Computed values

| compound | symmetry | system | theory | remark | result |
|---|---|---|---|---|---|
| zinc-blende Si0.5Ge0.5 | F-43m, No. 216 | P_Ge-V_Si pair, an ordered alloy, charge -2, spin 1/2, about Cs symmetry, nucleus: Si with 4 Ge at 2.40 to 2.41 Å, 6.22 Å from the atom with the most spin, mean of 2 alike | r2SCAN on HSE06 geometries | the isotropic part lacks core polarization | A_iso(²⁹Si) -8.68 MHz; silicon-29 dipolar hyperfine coupling constant (A∥ − A_iso)/2 -0.96 MHz |
| gaseous Rh(NMe2)2 | - | name: bis(dimethylamido)rhodium | ωB97M-V without VV10//ωB97X-D3(BJ) | - | molecular dipole moment 1.06 D |
| amorphous HfO2 bearing 6.7 OH groups per square nanometer | - | surface O atom (bonded to 3 Hf; 3.9 Å below the adsorbate-free surface's top heavy atom) beside reacted HCl (split into Cl (on Hf) and H (on O)), coverage 0.84 per nm² | r2SCAN on r2SCAN+rVV10 geometries | one small patch, and a learned potential made the glass; other products may be lower | Bader charge on O in the ground state -1.27 e; Bader charge of O with the core hole (hole charge included) -0.78 e |
| an O vacancy with added N near the interface of SiO2 on Si0.5Ge0.5(001) strained to Si | - | 0.3 Å into the Si0.5Ge0.5 from interface 1 | TASK | one site in one model; shallow levels aren't counted | lowest-energy charge state over the entire Si0.5Ge0.5 bandgap -1 e |
| (001)-oriented Ga2O3 surface | C2/m, No. 12 | β-gallia-type structure, axes b < c < a, β = 104°, 17.0 Å slab, relaxed in the 1×1 cell, cut between atomic planes 0.71 Å apart, with O outermost on both sides, for the O atom 1.93 Å below the outermost atom | r2SCAN meta-GGA | may depend on the slab's thickness | atomic displacement along the outward surface normal from the bulk-truncated position -0.19 Å; in-plane shift Δr_∥ from the bulk lattice site 0.13 Å; Bader charge -1.31 e; d_min(O-Ga) 1.816 Å |
| H_i in a-Ga-Zn-O (Ga:Zn = 2:1) | - | 168-atom sample no. 4 | r2SCAN + transition-state theory | a learned potential made the glass; the activation energy is too high, to judge by measurements | lg(D / cm² s⁻¹) at 100 °C, Fermi level at E_C, with trapping at charge -1 -18.9; lg(D / cm² s⁻¹) at 200 °C, Fermi level at E_C, with trapping at charge -1 -15.0; lg(D / cm² s⁻¹) at 300 °C, Fermi level at E_C, with trapping at charge -1 -12.5; lg(D / cm² s⁻¹) at 400 °C, Fermi level at E_C, with trapping at charge -1 -10.7 |
| CuS2 | Pnnm, No. 58 | (111) top surface, current in that plane and perpendicular to [10-1], single crystal with fully diffuse surfaces | r2SCAN + a Boltzmann size-effect model | not checked against measurements; its bulk resistivity comes from a calculation that missed its lab check | thin-film resistivity at 295 K and 5 nm thickness 41.0 μΩ cm; thin-film resistivity at 295 K and 10 nm thickness 32.8 μΩ cm; thin-film resistivity at 295 K and 20 nm thickness 28.8 μΩ cm |
| contact between two (111) faces of Al3Sc in the L12 structure with 8.1 sulfur atoms per square nanometer in between | - | listed from the bottom up, close-packed rows parallel, the two leads aligned | r2SCAN meta-GGA | an idealized interface | average QTAIM (Bader) charge of the interlayer S atoms -1.63 e; minimum S–Al separation 2.33 Å; minimum S–Sc separation 2.54 Å |